DFT results

LC-ωPBE predicts that an N dangling bond (backed by three Ga) near the interface of Si3N4 on the polar faces of GaN (0.8 Å into the GaN from interface 2, the N face, (000-1), of GaN against Si3N4, total charge 0, reaction: N• + H2 → N-H + H) (remark: one path at one site in one model; not checked against measurements) has a ΔE_rxn (separated reactants → separated products) of -0.44 eV.